[PBEsol] HfPd7 (space group Fm-3m): average volume per atom = 15.0 A^3/atom
[N12] Ag₂Li₂MoO₄ (space group C2/m), on the lattice of Na2Li2MoO4: electronic DOS in a window of about ±0.2 eV centered on the Fermi energy = 0.238 states/eV per atom, spin polarization near EF = 64.89 %, highest spin magnetic moment among all atomic sites = 0.607 μB
[r2SCAN] NiFe2Se4 (space group C2/m), -2.25% biaxial strain in the (001) plane: electronic DOS in a window of about ±0.2 eV centered on the Fermi energy = 0.541 states/eV per atom, spin polarization near EF = 4.78 %, highest spin magnetic moment among all atomic sites = 2.798 μB, strain energy = 6.523 meV/atom, mean in-plane stress σ∥ (positive = tensile) = -2.637 GPa
[WC] Pb₂Ca₂Sb₂Se (space group I4/mmm): ΔEf = -0.59 eV per atom
[PBEsol] Cd3HgS2Te2 (space group R3m) (remark: without LO-TO splitting): highest Γ-point phonon frequency = 272 cm-1
[r²SCAN+SOC] LuScMn4C4 (space group F222), +2.4% biaxial strain in the (001) plane: electronic DOS in a window of about ±0.2 eV centered on the Fermi energy = 0.739 states/eV per atom
[HSE06] ZnCdNbN₃ (space group Cm): calculated Eg^dir = 3.170 eV, median optical excitation energy = 6.671 eV
[PBEsol] CoCuAl₂ (space group I4/mmm), +2% uniaxial strain along [110]: calculated band gap Eg = 0.00 eV
[BEEF-vdW] Sr2AsBr (space group R-3m): calculated band gap Eg = 1.48 eV
[r²SCAN+rVV10] SiMnSe₄ (space group C2/m), -1% biaxial strain in the (100) plane: average volume per atom = 21.2 A^3/atom
[r2SCAN] Pb2SnS3 (space group Amm2) (remark: doubtful): hole eff. mass (directional harmonic avg.) = 0.374 mₑ
[PBEsol] YHfPt₂ (space group P4/mmm): B0 = 144 GPa
[HSE06] Fe₂Ir₅Si (space group Pbam) (remark: not the ground state): net spin moment = 1.20 μ_B/atom
[PBEsol+DMFT] Al₅PtNi₂ (space group I4/mmm): maximum PM-phase persistent d-shell moment = 0.000 μB, highest instantaneous on-site magnetic moment of the d electrons = 0.935 μB, quasiparticle mass renormalization = 1.057
[PET-MAD-S 1.6 (machine-learned potential)] YLuSb (space group P4/nmm): ΔEf = -0.93 eV per atom
[HISS] C₆H₁₆O₁₄ (space group P1̄), -0.5% biaxial strain in the (001) plane: average electron effective mass = 0.68 mₑ
[PET-MAD-S 1.6+D3(BJ) (machine-learned potential)] Te₂SbAsCl₂ (space group Cm): G_Hill = 12.90 GPa, Hill-averaged Young's modulus = 31.35 GPa, ν (Hill average) = 0.215
[r2SCAN] RuN2 (space group Pnnm): average volume per atom = 9.0 A^3/atom
[AM05] TaMn₂Ga (space group Fm3̄m): average volume per atom = 12.9 A^3/atom
[PBEsol] HfZr2Rh3 (space group Immm), -1.5% biaxial strain in the (001) plane: average volume per atom = 17.3 A^3/atom
[mBEEF] AgCuAl₄ (space group C2/m): electronic DOS in a window of about ±0.2 eV centered on the Fermi energy = 0.334 states/eV per atom
[rSCAN] 2H-NbS₂: calculated band gap Eg = 0.00 eV [lab value: band gap = 0 eV (2H, a metal, no gap)]
[PBEsol] Cu₂SiSe₃ (space group P2₁/c): calculated band gap Eg = 0.71 eV
[evGW0@PBEsol] ZrMoWO₈ (space group Cm), +0.75% uniaxial strain along [010]: calculated band gap Eg = 4.98 eV